{"compound": "MgMnSn", "space_group": "P4/nmm, #129", "method": "r2SCAN", "formation energy [eV per atom]": -0.17}
{"compound": "LiNbOsSi", "space_group": "F-43m, #216", "method": "SevenNet-l3i5+D3(BJ) (machine-learned potential)", "formation energy [eV per atom]": -0.44}
{"compound": "LaAgCuIn3", "space_group": "P-6m2, #187", "method": "SCAN+rVV10", "remark": "doubtful: it includes the strain energy of another functional's geometry", "formation energy [eV per atom]": -0.36}
{"compound": "CaAl2Si2", "space_group": "P6_3/mmc, #194", "method": "r2SCAN", "remark": "doubtful: it includes the strain energy of another functional's geometry", "formation energy [eV per atom]": -0.31}